the gas-phase dissociation RuI⁺ → Ru⁺ + I | ωB97M-V//ωB97X-D3(BJ) (remark: not checked against measurements; includes a large, rough spin-orbit shift; an atom's spin-orbit lowering may be too small) | D(0 K): 1.61 eV
the gas-phase dissociation Mo(C6H6)(CO)3⁺ → Mo(C6H6)(CO)2 + CO⁺ | ωB97M-V//ωB97X-D3(BJ) (remark: not checked against measurements) | D(0 K): 9.30 eV
gas-phase dissociation AsCl2(OtBu)⁺ → AsCl2⁺ + OtBu | ωB97M-V//ωB97X-D3(BJ) (remark: not checked against measurements; the ion is at best metastable) | D(0 K): 2.18 eV
gas-phase dissociation MoF5(NHtBu)⁺ → MoF5⁺ + NHtBu | ωB97M-V//ωB97X-D3(BJ) (remark: not checked against measurements; the ion is at best metastable) | D(0 K): 2.75 eV
the gas-phase dissociation SeOCl2⁺ → SeOCl + Cl⁺ | ωB97M-V//ωB97X-D3(BJ) (remark: not checked against measurements) | D(0 K): 4.40 eV
dissociation of CO2⁻ into CO and O⁻ in the gas phase | ωB97M-V//ωB97X-D3(BJ) (remark: not checked against measurements; the ion is at best metastable) | D(0 K): 3.45 eV
gas-phase dissociation SnH2(NMe2)2⁺ → SnH2(NMe2)⁺ + NMe2 | ωB97M-V//ωB97X-D3(BJ) (remark: not checked against measurements) | D(0 K): 1.89 eV
gas-phase dissociation AlH(tBu)⁻ → AlH⁻ + tBu | ωB97M-V//ωB97X-D3(BJ) (remark: not checked against measurements) | D(0 K): 2.38 eV
gas-phase dissociation RuMe3⁻ → RuMe2⁻ + CH3 | ωB97M-V//ωB97X-D3(BJ) (remark: not checked against measurements; a ground state's spin is unsure) | D(0 K): 2.25 eV
the gas-phase dissociation WHF⁺ → WF⁺ + H | ωB97M-V//ωB97X-D3(BJ) (remark: not checked against measurements) | D(0 K): 2.83 eV
gas-phase OH elimination from SiCl(OH)2⁻ yielding SiCl(OH)⁻ | ωB97M-V//ωB97X-D3(BJ) (remark: not checked against measurements) | D(0 K): 5.09 eV
gas-phase dissociation ZnEt(NEt2)⁻ → ZnEt + NEt2⁻ | ωB97M-V//ωB97X-D3(BJ) (remark: not checked against measurements; the ion is at best metastable) | D(0 K): 1.94 eV